Computed values

Within DFT (r2SCAN), a nanosheet of bismuth oxide bromide is found to have an ionization energy of 7.5 eV.
Within MACE-MPA-0 (machine-learned potential), B1 indium nitride (-1.5% biaxial strain in the (001) plane) is found to have a lowest zone-centre optic mode frequency (negative when imaginary) of 134.8 cm^-1.